{"compound": "monoclinic ZrO2", "space_group": "P21/c", "system": "Cl on O's site next to Ta on Zr's site, charge -1, spin 1/2, on the O site with 3 Zr at a mean 2.09 Å, about C1 symmetry", "method": "DD-PBE0 on HSE06 geometries", "remark": "this charge is never the stable one", "net spin on all the Cl atoms [electrons]": 0.03, "net spin on all the O atoms [electrons]": 0.23, "net spin on all the Ta atoms [electrons]": 0.69, "net spin on all the Zr atoms [electrons]": 0.05}